DFT results

Task: estimate the ωB97M-V/SMD//B3LYP-D4 result for the aqueous cleavage of the Sc-N bond of Sc(OH)2(H2O)-NHSc(OH)2(H2O) (a cluster model of ScN) by H3PO4 (3 further explicit waters, etchant at 1 mol/L, a path on which the metal first binds the new group) (remark: this method missed its lab check; the metal has fewer neighbors than in many solids, so may react far more easily than its film; the metal may hold too few waters; ωB97M-V's barriers on metals are below measured ones; forms with a further bridge, which can be much lower, were left out).
Answer: Gibbs energy barrier at 25 °C (largest rise from the reactants or any minimum reached first, even off the path) 66.3 kJ/mol and log10 of the Eyring rate per bond in s⁻¹ (25 °C, 1 mol/L of etchant) 1.2

Task: estimate the r2SCAN on HSE06 geometries result for Si on As's site next to Zn on Ga's site in zinc-blende GaAs (F-43m) (charge -1, spin 1/2, about C3v symmetry, nucleus: Ga with 4 As at 2.45 to 2.46 Å, 6.14 Å from the atom with the most spin, mean of 3 alike) (remark: the isotropic part lacks core polarization; in a test radical the isotropic part was over 25% off the all-electron value).
Answer: isotropic ⁶⁹Ga hyperfine coupling a 9.21 MHz and axial ⁶⁹Ga hyperfine coupling b (A∥ = a + 2b) 2.54 MHz

Q: What does r2SCAN molecular dynamics give for the recoil ejection of Cu from the surface of initially bare Cu(100), then modified (added Cl: 1.0 per nm²) (kick along the outward normal to the Cu atom, which has 8 Cu-Cu and 1 Cu-Cl bonds to the surface and lies 1.67 Å below the highest atom, 1.01 nm² cell at 0 K, one trajectory after a recoil of 5.337 eV)?
A: The gain in potential energy (at 14.33 fs) is 0.52 eV, the gain in potential energy (at 26.5 fs) is 1.23 eV, the gain in potential energy (at 42.7 fs) is 1.74 eV, the gain in potential energy (at 60.83 fs) is 2.56 eV, the gain in potential energy (at 82.05 fs) is 3.47 eV and the gain in potential energy (at 107.79 fs) is 4.13 eV.

Q: What does DFT-r2SCAN give for an O atom (bonded to 3 In and 1 Ga; 3.84 Å from the defect) at interstitial H (charge -1; as H on metal; nearest metals Zn at 1.9 Å, In at 1.9 Å, In at 2.1 Å, In at 3.1 Å and In at 3.2 Å) in In-Ga-Zn oxide (amorphous, 3:1:1 metal atomic ratio) (remark: such values missed their lab check; a learned potential made the glass; usually not the lowest form at this charge; includes a lasting rearrangement of the glass)?
A: The quadrupole coupling C_Q of ¹⁷O is 2.67 MHz and the field-gradient asymmetry η is 0.32.